First-principles data

- stillwellite-type PrGeBO5 (space group P31): DFT-r2SCAN second-order elastic constant C<sub>15</sub> 0.1 GPa
- Cs2Hg3I8·H2O (space group Cm): r2SCAN+rVV10 and r2SCAN second-order elastic constant C<sub>44</sub> 4.4 GPa, second-order elastic constant C<sub>55</sub> 5.1 GPa, second-order elastic constant C<sub>66</sub> 7.3 GPa, second-order elastic constant C<sub>15</sub> 1.3 GPa, second-order elastic constant C<sub>25</sub> -2.4 GPa, second-order elastic constant C<sub>35</sub> 0.9 GPa
- C16H14K2N6O5 (space group C2): r2SCAN+rVV10 and r2SCAN second-order elastic constant C<sub>11</sub> 29.2 GPa, second-order elastic constant C<sub>12</sub> 11.2 GPa, second-order elastic constant C<sub>13</sub> 10.1 GPa, second-order elastic constant C<sub>22</sub> 24.9 GPa, second-order elastic constant C<sub>23</sub> 16.1 GPa, second-order elastic constant C<sub>33</sub> 19.4 GPa
- distorted infinite-layer CaFeO<sub>2</sub>: r2SCAN+U and HSE06 second-order elastic constant C<sub>11</sub> 300 GPa, second-order elastic constant C<sub>12</sub> 79.4 GPa, second-order elastic constant C<sub>13</sub> 72.4 GPa, second-order elastic constant C<sub>33</sub> 106 GPa, second-order elastic constant C<sub>44</sub> 28.1 GPa, second-order elastic constant C<sub>66</sub> 60.5 GPa